DFT results

RhRuF6 (R-3, No. 148), temp. 300 K | DFT (r2SCAN) | wavenumber below which vibrational modes carry 50% of the heat current 78 cm-1 | wavenumber below which vibrational modes carry 90% of the heat current 161 cm-1
ordered In0.5Al0.5S (C2/m, No. 12), temp. 300 K | r²SCAN+rVV10 | wavenumber below which vibrational modes carry 50% of the heat current 70 cm-1 | wavenumber below which vibrational modes carry 90% of the heat current 291 cm-1
copper(II) sulfate (C2/c, No. 15), temp. 600 K | DFT (r2SCAN) | wavenumber below which vibrational modes carry 50% of the heat current 52 cm-1 | wavenumber below which vibrational modes carry 90% of the heat current 226 cm-1
CaBi2Te4 (R-3m, No. 166), temp. 300 K | r²SCAN+rVV10 | wavenumber below which vibrational modes carry 50% of the heat current 32 cm-1 | wavenumber below which vibrational modes carry 90% of the heat current 70 cm-1
delta-dinickel silicide, temp. 300 K | DFT (r2SCAN) | wavenumber below which vibrational modes carry 50% of the heat current 83 cm-1 | wavenumber below which vibrational modes carry 90% of the heat current 193 cm-1
RbFeS2 (C2/c, No. 15), temp. 300 K | r²SCAN+rVV10 | wavenumber below which vibrational modes carry 50% of the heat current 54 cm-1 | wavenumber below which vibrational modes carry 90% of the heat current 204 cm-1
BaPdRhO6 (P312, No. 149), temp. 300 K | DFT (r2SCAN) | wavenumber below which vibrational modes carry 50% of the heat current 70 cm-1 | wavenumber below which vibrational modes carry 90% of the heat current 258 cm-1
scandia (R-3c, No. 167), temp. 300 K | DFT (r2SCAN) | wavenumber below which vibrational modes carry 50% of the heat current 94 cm-1 | wavenumber below which vibrational modes carry 90% of the heat current 265 cm-1
Ba3Fe2TiO9 (P63mc, No. 186), temp. 600 K | r²SCAN+U | wavenumber below which vibrational modes carry 50% of the heat current 59 cm-1 | wavenumber below which vibrational modes carry 90% of the heat current 250 cm-1
FeTiSbO6 (P42nm, No. 102), temp. 300 K | r²SCAN+U | wavenumber below which vibrational modes carry 50% of the heat current 87 cm-1 | wavenumber below which vibrational modes carry 90% of the heat current 222 cm-1
In6TeO12 (R-3, No. 148), temp. 300 K | DFT (r2SCAN) | wavenumber below which vibrational modes carry 50% of the heat current 48 cm-1 | wavenumber below which vibrational modes carry 90% of the heat current 140 cm-1
orthorhombic calcium metatantalate, temp. 600 K | DFT (r2SCAN) | wavenumber below which vibrational modes carry 50% of the heat current 80 cm-1 | wavenumber below which vibrational modes carry 90% of the heat current 229 cm-1
CuMnSnS4 (Imma, No. 74), temp. 300 K | DFT (r2SCAN) | wavenumber below which vibrational modes carry 50% of the heat current 41 cm-1 | wavenumber below which vibrational modes carry 90% of the heat current 96 cm-1
c-boron phosphide, temp. 300 K | DFT (r2SCAN) | wavenumber below which vibrational modes carry 50% of the heat current 184 cm-1 | wavenumber below which vibrational modes carry 90% of the heat current 343 cm-1
lanthanum oxyorthosilicate (P21/c, No. 14), temp. 300 K | DFT (r2SCAN) | wavenumber below which vibrational modes carry 50% of the heat current 48 cm-1 | wavenumber below which vibrational modes carry 90% of the heat current 145 cm-1
Mn2CoGe (Imm2), at 600 K | DFT (r2SCAN) | wavenumber below which vibrational modes carry 50% of the heat current 99 cm-1 | wavenumber below which vibrational modes carry 90% of the heat current 201 cm-1
KPd2O3 (R-3m, No. 166), temp. 300 K | DFT (r2SCAN) | wavenumber below which vibrational modes carry 50% of the heat current 71 cm-1 | wavenumber below which vibrational modes carry 90% of the heat current 245 cm-1
zinc borate phosphate (Cm, No. 8), temp. 300 K | DFT (r2SCAN) | wavenumber below which vibrational modes carry 50% of the heat current 52 cm-1 | wavenumber below which vibrational modes carry 90% of the heat current 174 cm-1
Sr2CoInO5 (Cmc21, No. 36), temp. 600 K | r²SCAN+U | wavenumber below which vibrational modes carry 50% of the heat current 61 cm-1 | wavenumber below which vibrational modes carry 90% of the heat current 232 cm-1
C40 titanium disilicide (P6222, No. 180), temp. 600 K | DFT (r2SCAN) | wavenumber below which vibrational modes carry 50% of the heat current 135 cm-1 | wavenumber below which vibrational modes carry 90% of the heat current 267 cm-1
CoSO4 (Pnma), at 600 K | r²SCAN+U | wavenumber below which vibrational modes carry 50% of the heat current 71 cm-1 | wavenumber below which vibrational modes carry 90% of the heat current 277 cm-1
Na2ZnGe2S6 (Cc, No. 9), temp. 300 K | DFT (r2SCAN) | wavenumber below which vibrational modes carry 50% of the heat current 26 cm-1 | wavenumber below which vibrational modes carry 90% of the heat current 116 cm-1
orthorhombic-II hafnia, temp. 600 K | DFT (r2SCAN) | wavenumber below which vibrational modes carry 50% of the heat current 102 cm-1 | wavenumber below which vibrational modes carry 90% of the heat current 474 cm-1
FeMo3S4 (P-1, No. 2), temp. 600 K | DFT (r2SCAN) | wavenumber below which vibrational modes carry 50% of the heat current 51 cm-1 | wavenumber below which vibrational modes carry 90% of the heat current 216 cm-1